Simulation summary

GGA-PBEsol run on O3SrZr [#63], +3.6% shear strain between [100] and [001] (remark: doubtful) finished: hole conductivity effective mass (directional harmonic mean) = 1.859 m₀
GLLB-SC run on 1T-PtS2 [#164], +3% biaxial strain in the (10-10) plane, other dimensions held finished: hole conductivity effective mass (directional harmonic mean) = 0.647 m₀